[r²SCAN] GaPtCaSr in Amm2: unscreened plasma energy of free electrons = 4.08 eV, least unscreened plasma energy over polarisations = 2.42 eV, lowest plasmon = 7.42 eV, plasmonic quality −ε1/ε2 at 633 nm = 0.57, sunlight absorbed by an opaque piece = 43 %, daylight through a 10 nm film = 45 %